Calculated properties

hydroxylated m-ZrO2(-111) at a bridging OH coverage of 4.5 nm⁻², surface Zr atom (bonded to 6 O, and to O of the adsorbate; 1.7 Å below the adsorbate-free surface's top heavy atom) beside reacted BuPO3H2 (split into C4H10O3P (on Zr) and H (on O)), θ = 0.75 nm⁻² by r²SCAN ΔSCF on r²SCAN+rVV10 geometries (remark: its lab check passed, but had no case like this; other products may be lower; less sure for a transition metal in a compound) => core-level Zr 3d5/2 binding-energy shift (relative to the substrate's own line) 0.11 eV, initial-state part of the Zr 3d5/2 shift (relative to the substrate's own line) 0.02 eV, final-state (screening) part of the Zr 3d5/2 shift (relative to the substrate's own line) 0.09 eV